With HSE06, we obtain for Ag5Ga4 [I4/mmm] (remark: doubtful: it includes the strain energy of another functional's geometry) a heat of formation of 0.04 eV/atom.
With PET-OMat-S (machine-learned potential), we obtain for Rb2HgGeSe4 [I-4] a volume of 34.2 Å³/atom.
With r²SCAN, we obtain for Bi at the Ge position (site 2 of 2) in Zn3Ga2Ge3N8 [Cmm2] (1-in-6 replacement) a substitution energy of 4.13 eV.
Calculations on a neutral Ca vacancy (site 1 of 3) in Ca3Y [P4/nmm] (32 atoms per supercell) with r²SCAN yield a mean outward displacement of first-shell atoms from the defect site of -0.007 Å and a largest displacement of a host atom of 0.041 Å.